DFT results

[r2SCAN meta-GGA] WAlB MAB phase: phonon-limited resistivity at 300 K = 19.8 μΩ cm
[r2SCAN meta-GGA] ScTiH3 in #160: phonon-limited resistivity at 300 K = 44.4 μΩ cm
[r2SCAN meta-GGA] NaLaCu2P2 in #164: phonon-limited resistivity at 300 K = 42.8 μΩ cm
[r2SCAN meta-GGA] K3H in #164: phonon-limited resistivity at 300 K = 7.8 μΩ cm